Simulation summary

## non-ferroelectric orthorhombic Hf0.5Zr0.5O2 with Pbcn symmetry, clamped to the polar phase's (001) plane at -1% biaxial strain, in its own lowest orientation, one quasi-random Hf16Zr16O64 cell
r²SCAN results
remark: not checked against measurements
energy relative to the polar Pca21 film: 38.8 meV per formula unit

## product complex of the gas-phase protolysis Ir(EtCp)(chd) + HI → Ir(chd)I + EtCpH, singlet; EtCpH: 1-ethylcyclopentadiene, chd: 1,3-cyclohexadiene
ωB97X-D3(BJ) results
H-C distance (bond that the reaction forms): 1.10 Å
H-C Mayer bond order (bond that the reaction forms): 0.95